At the HSE06 on r2SCAN geometries level, Fe_Ga at the Sb core of the 90° Shockley partial dislocation in GaSb (No. 216) (Burgers vector 1/6⟨112⟩, line along ⟨110⟩, glide plane (111), core structure: glide set, with the double-period reconstruction, one defect per 17.3 Å of line) (remark: the same calculation in r2SCAN missed its lab check in Si; includes the potential of a charged line, which depends on the cell; an electronic state is unsure) shows a binding energy to the dislocation in charge state -1 (positive = attractive) of 0.62 eV. According to r2SCAN+rVV10, a loss peak (mostly the O-H stretch of hydrogen-bonded OH bonded to Si) in the infrared difference spectrum (after less before, reacting groups only, field normal to the surface, 20 cm-1 line width) of the step Zn-O-H* + Hf(NMe2)4 → Zn-O-Hf(NMe2)3* + HNMe2 (earlier: ZnMe2 binds at O-H and loses Me as CH4, then H2O replaces the grafted group's Me with OH, releasing CH4) on Q³ α-cristobalite SiO2(101) surface (4.9 SiOH nm⁻²) (simulation cell of 1.6 nm²) (remark: not checked against measurements; the product may have lower forms) has an IR band strength lost per cell, taken as that of one line with the same peak amplitude of 300 km/mol. According to HSE06+D3(BJ), a W vacancy near the interface of amorphous HfO2 on monolayer WS2 (3.1 Å into the monolayer WS2 from interface 2, at a site bonded to 6 S) (remark: one site in one model; one charge is only metastable; the carrier is trapped on other atoms nearby; not converged with the cell's size; this method missed its lab check) has a frozen-geometry -3 → -4 transition level above the valence-band top of monolayer WS2 of 2.63 eV, a lattice relaxation energy following the vertical -3 → -4 transition of 0.25 eV, a frozen-geometry -4 → -3 transition level above the valence-band top of monolayer WS2 of 2.20 eV, a lattice relaxation energy following the vertical -4 → -3 transition of 0.17 eV and an offset ΔQ of the potential energy minima in the configuration coordinate diagram, -3/-4 of 2.2 amu^½ Å. At the PBEsol on r2SCAN+rVV10 geometries level, an MFM capacitor at V = 0 (film: Pca21 ZrO2 (001), both electrodes: Mo (110)) (8 cation planes thick, bcc Mo strained to fit the film, abrupt single-domain model, polarization counted from cubic fluorite, with 1 O added for each outermost cation at its top interface, polarized toward the top interface) (remark: not checked against measurements; an energy is sensitive to the k-mesh; includes any change in the interface's reconstruction) shows an energy of the oxidized interface relative to the stoichiometric one (uncorrected, referenced to O2 at 0 K) of -3.99 eV per O added. At the TASK on r2SCAN+rVV10 geometries level, (0001)-oriented wurtzite Al0.67Sc0.33N between short-circuited titanium-terminated TiN(111) electrodes (8 cation planes thick, ordered alloy with zigzag chains of the rarer cation, rock-salt TiN strained to fit the film, abrupt single-domain model, with 1 N removed and 1 O added for each outermost cation at its top interface, at the top electrode) (remark: the same calculation in r2SCAN+rVV10 missed its lab check; the electrode is strained by up to 5.6%; a band edge is near the Fermi level in r2SCAN+rVV10, so carriers may spill into the film; includes any change in the interface's bonding) shows a Φn(P away from electrode) − Φn(P toward electrode) of 1.17 eV. At the LC-ωPBE level, a Si dangling bond (backed by three O) near the interface of nitrided SiO2 on Si0.75Ge0.25(110) strained to Si (6.1 Å into the amorphous SiO2 from interface 1, total charge 0, reaction: Si• + HF → Si-F + H) (remark: one path at one site in one model; the released atom ends up bonded, not free; not checked against measurements) shows an ETS − EFS of 2.62 eV. According to r2SCAN+rVV10 with HSE06 band edges, tellurium-site germanium in CdMg3Te4 (No. 215) (ordered structure, atoms exchanged with the bulk elements) (remark: not checked against measurements) has an E_form (EF at midgap) of 3.79 eV and a preferred defect charge q with the electron chemical potential at mid-gap of 0.00 e. According to rev-vdW-DF2, an ordered monolayer of the carboxylic acid C11H5F17O2 (R-COOH → RCOO* + H*, R = 1H,1H,2H,2H-perfluorodecyl, H* on a surface anion) on clean hexagonal La2O3(0001) slab (2.49 molecules/nm², 1 per cell) (remark: this kind of calculation missed its lab check; such changes were mostly too negative; includes a rearrangement of the surface) has a coating-induced work function change Δφ from the vacuum level shift under flat-band conditions of 0.44 eV. According to HSE06 on r2SCAN geometries, an O atom (bonded to 1 Ga and 3 Zn; to 1 Ga and 2 Zn without the defect; 3.88 Å from the defect) at interstitial H (charge -1; as H on metal; nearest metals Ga at 1.6 Å, Zn at 1.7 Å, Zn at 2.8 Å, Ga at 3.1 Å and Zn at 3.4 Å) in amorphous Ga-Zn oxide (Ga:Zn = 1:2) (remark: such values missed their lab check; a learned potential made the glass; usually not the lowest form at this charge; includes a lasting rearrangement of the glass) has an electric quadrupole coupling constant C_Q of the O-17 nucleus of -4.00 MHz. At the HSE06 on r2SCAN+rVV10 geometries level, ZrSSe (Se-Zr-S upward) on SnS2, AbC AcB stacked heterobilayer (stacking listed bottom to top, anions in uppercase, layers strained to a common in-plane lattice constant) (remark: not checked against measurements) shows a Γ-point valence band edge referenced to the upper vacuum level of -6.338 eV, a fraction of the VBM probability density in layer 1 from the bottom of 0.00 %, a fraction of the VBM probability density in layer 2 from the bottom of 100 %, a conduction band minimum at M relative to the top vacuum level of -5.091 eV, a proportion of the conduction-band-edge state localised in layer 1 from the bottom of 26 % and a proportion of the conduction-band-edge state localised in layer 2 from the bottom of 74 %. At the HSE06 ΔSCF on r2SCAN+rVV10 geometries level, an O atom (bonded to Mo, and to Ga of the surface) of intact adsorbed MoO2Cl2 on bare In0.5Ga0.5As(110) surface (coverage = 0.69/nm2) (remark: its lab check passed, but had no case like this; the alloy is an ordered stand-in; less sure, as electrons probably drifted into a level that the hole pulls down) shows an O 1s core-level binding energy (CLBE, from the surface's pre-adsorption vacuum level, aligned to one measured peak) of 535.95 eV. According to harmonic transition-state theory on RPBE//rev-vdW-DF2, the reaction Ru(C6H6)(chd)* → Ru(cyclo[CCHCHCHCHCH])(chd)* + H* on Al-terminated RuAl(100) precovered with 4.3 C2H5 per nm² (1.61 nm² cell, chd: 1,3-cyclohexadiene) (remark: the barrier may be too high, as the path starts above the reactants' lowest state; the barrier may be too low, as DFT didn't follow the whole path; may be too fast, as any rise to the separated fragments isn't counted) has a log10 of the reactive uptake coefficient at 300 °C, excluding site blocking by the layer of -40.4. At the r2SCAN meta-GGA level, nitrogen-site oxygen neighboring the aluminum vacancy in AlN (net charge -1, C1 with pseudo-Cs symmetry) shows an interatomic distance d_O–Al from the defect O, averaged over 3 adjacent Al atoms of 1.821 Å and a total spin moment m_spin of 1 Bohr magnetons. According to BEEF-vdW on rescaled rev-vdW-DF2 geometries, a single Nb-for-Rh substitution 0.2 Å under the mixed Al–Rh termination of RhAl(110) (remark: the same calculation in rev-vdW-DF2 missed its lab check on pure metals) has a substitution energy E_sub (Nb on the Rh site, elemental solid reference states) of 2.53 eV and a segregation energy E_seg with respect to the same type of site at a depth of 4.3 Å (negative if this site is favoured) of -0.58 eV. According to HSE06 on r2SCAN+rVV10 geometries, t-phase HfO2 (space group P42/nmc) with 3.12 cation% La and 3.12 cation% V (zero external stress, random alloy modelled by one Hf30LaVO64 SQS) (remark: not checked against measurements; the tetragonal cell is distorted, and is tetragonal only on average) has a computed E_gap (counting any defect levels) of 3.87 eV. At the GGA-PBEsol level, Si- and Sn-codoped o-HfO2 (Pca2₁), Si at 3.12% and Sn at 3.12% of the cation sublattice (zero pressure, single Hf30SiSnO64 SQS realization, uniform (no nucleation or domain walls) switching through the tetragonal phase) (remark: not checked against measurements; the tetragonal structure is distorted) shows a ΔEsw (switching barrier) of 48.0 meV per formula unit, an energy of the switched state relative to the initial state, with the dopant sites unchanged of 4.8 meV per formula unit and a ferroelectric polarization Ps along c, half of the total reversal 2P_s of 49.5 μC/cm². According to PBEsol on rescaled r2SCAN geometries, a free-standing 0.92 nm thick (010) film of Ni2Si (Pnma) (5 atomic layers, 300 K, current along [100]) (remark: not checked against measurements) has a ballistic conductance per width G/W at -0.2 eV relative to the Fermi level of 5.02 G₀/nm, a ballistic conductance per width G/W at -0.1 eV relative to the Fermi level of 5.06 G₀/nm, a ballistic conductance per width G/W at +0.1 eV relative to the Fermi level of 9.71 G₀/nm and a ballistic conductance per width G/W at +0.2 eV relative to the Fermi level of 9.37 G₀/nm. According to r2SCAN meta-GGA, an added Mg atom (bonded to 4 O at 1.95 to 2.04 Å; 2.9 Å into the monoclinic HfO2(001) from the electrode's outer plane) at Mg on Hf's site (2.9 Å into the monoclinic HfO2(001) from the electrode's outer plane) in a stack of monoclinic HfO2(001) between Ti3AlC(001) electrodes (remark: one small model of the interface; the stack's own moments are left out) has a q_Bader(Mg) in the ground state of 1.76 e and an electron gain Δn at the core-hole site (bands within ~1 eV of EF) of 0.03. According to CCSD(T)//ωB97X-D3(BJ), the vapor-phase oxidative addition (OA) step Rh(CH2CHCH2)(CO)2 + GeH4 → RhH(CH2CHCH2)(GeH3)(CO)2 (remark: the same calculation in ωB97M-V missed its lab check on activation energies; part of the path wasn't followed, so the barrier may be higher; its basis overbinds saddles with such heavy atoms, so the barrier is probably too low) has a 298 K enthalpy of the transition structure on the singlet PES relative to infinitely separated reactants of 0.1 kJ mol⁻¹. According to rev-vdW-DF2, SiCl4 adsorbed at Co/Si-terminated CoSi(100) with 0.6 nm⁻² of pre-adsorbed iPr-dad (1.56 nm² cell, iPr-dad: 1,4-diisopropyl-1,4-diazabutadiene) (remark: this method missed its lab check on clean surfaces) has an adsorption energy E_ads (negative = bound) of -0.69 eV. At the r2SCAN meta-GGA level, aluminum-site cerium in Al7BN8 (No. 8) (alloy with ordered site occupancy, 4b crystallographic site with 4 adjacent nitrogen atoms, 1.90 Å away on average) shows a minimum Ce–N interatomic distance in charge state +2 of 2.16 Å, a Ce displacement from the ideal lattice site, charge state +2 of 0.30 Å, a minimum Ce–N interatomic distance in charge state +1 of 2.19 Å, a Ce displacement from the ideal lattice site, charge state +1 of 0.19 Å, a minimum Ce–N interatomic distance in charge state 0 of 2.20 Å and a Ce displacement from the ideal lattice site, charge state 0 of 0.14 Å. At the PW6B95-D3(BJ)//ωB97X-D3(BJ) level, the gas-phase reaction TaHCl4 + H2 → TaH2Cl3 + HCl (remark: the same calculation in ωB97M-V missed its lab check on activation energies; the saddle lies below the separated products) shows an enthalpy barrier at 298 K with respect to the free reactants on the singlet potential energy surface of 136.9 kJ mol⁻¹. At the RPBE//r2SCAN+rVV10 level, the reaction H(surface) + 1/2 Cl2(g) → Cl(surface) + 1/2 H2(g) on diamond(100)-(2×1), with one H on each dimer atom, after replacing 11.9 H per nm² by Cl (1.01 nm² cell) (remark: r2SCAN+rVV10 missed its lab check on metals) shows a mean ΔE_rxn from zero up to this coverage of 1.06 eV. According to GGA-PBEsol, the band of the Si-H stretch of SiH bonded to three C (4 modes per cell) at the reacting site after the step Si-H* + Hf(NMe2)4 → Si-Hf(NMe2)3* + HNMe2 on 4H-SiC(0001), with one H on each top Si atom (1.0 nm² cell) (remark: the product may have lower forms) has an intensity-weighted harmonic frequency ΣI_iω_i/ΣI_i of 2077 cm⁻¹.